First-principles data

freestanding (101)-oriented tetragonal HfO2 (P42/nmc) thin film with a thickness of 6 cation layers, planes indexed in a 3.6 Å × 3.6 Å × 5.2 Å cell, no surface passivation, 2 substitutional In (Hf site, top cation layer) and 1 vacant O site per 45 Å² cell; LDA on r²SCAN+rVV10 geometries (remark: the same calculation in r2SCAN+rVV10 missed its lab check; includes the doped film's leaving its phase; the doped film is only metastable with the dopants in the middle; includes a rearrangement of a face with the dopants in the middle); segregation energy from the film's middle (negative if favorable): -0.978 eV per In